Computed values

r2SCAN+rVV10//rev-vdW-DF2 run on the reaction BH2OC(CH3)(CHC(CH3)(O))* → BHOC(CH3)(CHC(CH3)(O))* + H* on Ru(10-11) (remark: the same calculation in rev-vdW-DF2 missed its lab check; a lower, chelated state may have been missed; further bonds break past the saddle; the top lies below the separated reactants or products) finished: reaction barrier measured from the adsorbed reactant = -0.05 eV
r2SCAN ΔSCF on r2SCAN+rVV10 geometries run on OH/H-terminated Ge(100)-(2×1) (one of each per dimer, all OH on the same side of the dimer row), Ti atom (in C6H18N3Ti; bonded to 3 N, and to O of the surface) of the adsorbed product of the step O-H* + Ti(NMe2)4 → O-Ti(NMe2)3* + HNMe2, surface coverage 0.78 nm⁻² (remark: not checked against measurements; the product may have lower forms; less sure, as electrons probably drifted into a level that the hole pulls down; less sure for a transition metal in a compound) finished: core-level Ti 2p3/2 binding-energy shift (relative to Ti bonded to 4 N in gaseous Ti(NMe2)4) = -0.21 eV, final-state (screening) part of the Ti 2p3/2 shift (relative to Ti bonded to 4 N in gaseous Ti(NMe2)4) = -1.16 eV
B3LYP-D4/C-PCM run on first transition state for Hf-O bond cleavage by F⁻ in the HfO2 cluster model Hf(OH)3-OHf(OH)3 in water, 6 further explicit waters, etchant at 1 mol/L, a path on which the metal first binds the new group; at this point: Hf-F forms finished: Hf–O distance to the leaving group = 2.213 angstrom, magnitude of the unstable-mode frequency = 88 1/cm, forming Hf–F bond distance = 2.818 angstrom, attack angle relative to the bond to the leaving group = 62 deg
rev-vdW-DF2 run on (111) face of bare aluminum, ordered monolayer of the alkyne C20H38 (R-C≡CH → RCC* + ½ H2, R = octadecyl), 4.15 molecules/nm², 2 per cell (remark: not checked against measurements; a thicker slab binds a little more weakly) finished: monolayer formation energy per molecule from the uncoated substrate and the vapor (negative values favorable) = -2.01 eV, reaction energy per unit area relative to the uncoated surface and gas-phase molecules (negative = favorable) = -8.3 eV/nm²
r2SCAN+rVV10 run on clean (111) surface of copper, surface Cu atom (bonded to 9 Cu, and to N of the adsorbate; 0.3 Å above the adsorbate-free surface's top heavy atom; one of 2 alike) beside intact adsorbed Zr(NEtMe)4, surface coverage 0.67 nm⁻² finished: minimum Cu–Cu bond length = 2.54 angstrom, d_max(Cu–Cu) = 2.69 angstrom, Cu–N bond length to the adsorbate = 2.25 angstrom
ωB97M-V//r2SCAN+rVV10 run on β-ZrF4(100) slab with one ZrF4 unit added, reaction ZrH3* + F* → ZrH3F(g) at the added Zr atom (originally bonded to 6 F), 1.54 nm² supercell (remark: not checked against measurements) finished: E_des(etch product) = 2.72 eV
HSE06 run on near-interface O vacancy in GeO2/Ge(110), 4.4 Å from interface 1 in a-GeO2, coordinated by 2 Ge (remark: one site in one model; one charge is only metastable; this method missed its lab check; includes rebonding) finished: configuration-coordinate difference ΔQ between the +1 and 0 charge states = 14.9 amu^½ Å
a mean-field microkinetic model on optB88-vdW//rev-vdW-DF2 (worse than guessing on published processes) run on thermal ALD of CuAl on Al/Cu-terminated η2-CuAl(001) (axes b < c < a) from Cu(P(CH3)3)(acac), then Al(CH3)3, then H2, doses: 10 Pa for 2 s then 100 Pa for 10 s then 100 Pa for 10 s, with 5 s purges, acac: acetylacetonate (remark: this model missed its lab check; growth from the precursor alone may be false; the model has no sink for the precursor's carbon, so any that stays limits growth; saturation is unsure, as dense layers rebuild the surface; no growth of CuAl, with solid Al2O3 favoured; that may be false, as this functional puts deposition too far uphill) finished: net growth per cycle (GPC) of Al at 100 °C = 0.00 atoms/nm², net growth per cycle (GPC) of Cu at 100 °C = 0.00 atoms/nm², net growth per cycle (GPC) of Al at 200 °C = 0.00 atoms/nm², net growth per cycle (GPC) of Cu at 200 °C = 0.00 atoms/nm²
r2SCAN on r2SCAN+rVV10 geometries run on hydroxylated monoclinic HfO2(-111), with 2.3 terminal OH and 2.3 bridging OH per nm², O atom (in C8H18HfO2; bonded to C and Hf, and to Hf of the surface) of the adsorbed product of the step O-H* + O-Hf(OtBu)3* → (O)2Hf(OtBu)2* + tBuOH (earlier: Hf(OtBu)4 binds at O-H and loses OtBu as tBuOH), coverage 0.76 per nm² (remark: the product may have lower forms) finished: O Bader charge (ground state) = -1.24 e, QTAIM charge of O in the presence of the core hole, including the hole's charge = -0.74 e, extra electrons in the adsorbate's Bader volumes with the core hole relative to the ground state (overestimate of charge transfer) = 0.24
optB88-vdW//rev-vdW-DF2 run on CH3C(CH2)CH2/Ni2Al3(10-11) (Al-terminated) (remark: the same calculation in rev-vdW-DF2 missed its lab check) finished: formation energy referenced to gas-phase CH4 and H2 = 2.01 eV
r2SCAN run on amorphous In-Ga-Zn oxide (In:Ga:Zn = 1:1:4), In atom (neighbours O at 2.06, 2.15, 2.23, 2.23 and 2.39 Å; H at 1.83 Å; nearest metal Zn at 3.03 Å; 1.83 Å from the defect) at interstitial H (charge -1; as H on metal; nearest metals In at 1.8 Å, In at 2.1 Å, Zn at 2.2 Å, Zn at 2.4 Å and Zn at 3.2 Å) (remark: not checked against measurements; a learned potential made the glass; usually not the lowest form at this charge; without the cell's charged background, about 0.2 eV higher per unit of positive charge; with the core hole its sign may differ) finished: In 1s binding energy shift in the initial-state approximation, relative to the In mean in the pristine film = -0.11 eV, initial-state In 1s core-level shift (CLS) from the same atom's binding energy in the pristine structure = -0.40 eV
r2SCAN run on wurtzite BeO (P6_3mc), complex formed by a vacancy on the oxygen sublattice and a vacancy on the oxygen sublattice (V_O–V_O), in the q = -2 charge state (remark: leaves out electrons in basins with no nucleus) finished: mean Bader charge per atom for 2 O atoms lying 3.0 Å from the defect center = -1.74 e, q_Bader(Be) for one atom 3.3 Å from the defect center = 1.67 e, mean Bader charge per atom for 4 O atoms lying 3.5 Å from the defect center = -1.74 e, q_Bader(O) for one atom 3.6 Å from the defect center = -1.72 e, q_Bader(O) for one atom 5.7 Å from the defect center = -1.70 e
PBEsol run on β-Si3N4(0001) with surface densities of 6.0 nm⁻² for NH2 and 6.0 nm⁻² for NH, band of the skeletal bend at C bonded to O and Ru (mixed with the skeletal bend at Ru bonded to six C and N; 2 modes per cell) at the reacting site after the step Ru(dmbd)(CO)3 → Ru(dmbd)(CO)2* + CO (dmbd = 2,3-dimethylbutadiene), 1.5 nm² surface cell (remark: not checked against measurements; the product may have lower forms; less sure, as it couples to atoms that were held) finished: infrared intensity per cell for polarization perpendicular to the surface = 0.9 km/mol
LDA run on rock salt-type AlN:Mg,Mo (6.25% Mg, 2.08% Mo, relative to all cations), 0 GPa, Al44Mg3MoN48 quasirandom supercell, single configuration (remark: not checked against measurements) finished: cell parameter a = 4.035 angstrom
PBEsol ΔSCF on HSE06 geometries run on SiO2/GaN structure with polar interfaces, Si atom (bonded to 3 O at 1.62 to 1.65 Å and 1 Si at 2.36 Å; 1.2 Å from the defect's centre; 5.0 Å into the amorphous SiO2 from the interface at the N face (000-1) of GaN) at an O vacancy (charge 0; 4.1 Å into the amorphous SiO2 from the interface at the N face (000-1) of GaN) in a stack (remark: atoms' shifts narrowly missed their lab check; one small model of the interface; the frozen core made Si's shifts 12% too large in test molecules) finished: EB − ⟨EB⟩ for Si 2p (average taken inside the amorphous SiO2 without the defect) = -0.83 eV, initial-state contribution to the Si 2p core-level shift relative to the mean line position inside defect-free amorphous SiO2 = -0.40 eV, Si 2p final-state shift, referenced to the mean peak position in the interior of the pristine amorphous SiO2 = -0.43 eV
rev-vdW-DF2 run on elementary step SiHCl3* → SiHCl2* + Cl* on the Si termination of tetragonal MoSi2(112) at 6.5 nm⁻² Br precoverage, supercell area of 1.24 nm² (remark: this method missed its lab check on clean surfaces' barriers; the layer has a lower arrangement that the search missed; the barrier may be too high, as the path starts above the reactants' lowest state; the surface itself rearranges; counts from the reactant's rearranged layer; the top may be too high, as its layer is in a higher form than the reactant's; it binds differently on the clean surface) finished: TS energy shift, covered minus clean surface, gas-referenced = 1.69 eV